{"formula": "FeCo3O8", "sg": "Cc, no. 9", "xc": "r2SCAN+U", "square root of the a-axis mean-square displacement of Co at 298 K [angstrom]": 0.054, "root-mean-square displacement of cobalt atoms along b at 298 K [angstrom]": 0.054, "rms displacement of Co along c at 298 K [angstrom]": 0.065, "square root of the a-axis mean-square displacement of Fe at 298 K [angstrom]": 0.065, "root-mean-square displacement of iron atoms along b at 298 K [angstrom]": 0.065, "rms displacement of Fe along c at 298 K [angstrom]": 0.062}